DFT results

hydroxylated monoclinic HfO2(-111), with 2.3 terminal OH and 2.3 bridging OH per nm², Mo atom (bonded to 6 C) of intact adsorbed Mo(CO)6, coverage 0.76 per nm² by r²SCAN+rVV10 (remark: a bond of the surface opens) => Mo-C bond length (min) 1.99 Å, d_max(Mo–C) 2.21 Å, z − z(top heavy atom of the adsorbate-free surface) 2.1 Å